ordered CdSe₀.₁₂₅Te₀.₈₇₅ (P3m1), Cl replacing Se, 1 out of 4 / r2SCAN+D4 (remark: doubtful: the moment doesn't fit the electron count, so bands are partly filled on this k-mesh) / net magnetic moment of the simulation cell (spin only) 0.778 Bohr magnetons / largest single-site spin moment (m_max) 0.052 Bohr magnetons
BaMgAu2 (R-3m) / DFT-HSE06 / density of states within about 0.2 eV of the Fermi energy 0.435 states/eV per atom / average Fermi velocity 7.093 10⁵ m/s
CuYS₂ (P3m1), (112̄0) facet, 3.9 Å thick layer / MS1 / electron affinity 2.60 eV
AgK₄Cl₅ (I4), (100) facet, 9.5 Å thick layer / DFT-r2SCAN / specific surface energy 0.20 J/m^2
Ga₅PtSc₃ (P6̄2m), (101̄0) facet, 5.7 Å thick layer / HSEsol / density of states within about 0.2 eV of the Fermi energy 0.727 states/eV per atom
Au₈Ni (I4/mmm), (001) facet, 6.0 Å thick layer / DFT-PBEsol / specific surface energy 1.31 J/m^2
Cu₁₁Sb₃ (Pm), Pd replacing Cu (site 6 of 6), 1 out of 22 / DFT-HSE06 (remark: doubtful) / substitution energy E_sub -0.89 eV
LiH₂SeI (Pmma), neutral Li self-interstitial, vs. pure elements, 40 atoms/cell / r2SCAN+D3(BJ) (remark: doubtful: it includes the strain energy of another functional's geometry) / energy of formation -0.55 eV